DFT results

CrNbO4 in Cmmm, ε = +2.25% along [010], all other strain components zero / DFT (PBE) / average nearest-neighbour interatomic distance: 1.998 angstrom / distance from niobium to the closest atom in its first coordination shell: 1.989 angstrom / largest Nb–ligand distance in the first coordination shell: 2.021 angstrom
delafossite CoO2Pt, +2% uniaxial strain parallel to [0001] / DFT (PBEsol) / mean atomic volume: 10.2 Å³ per atom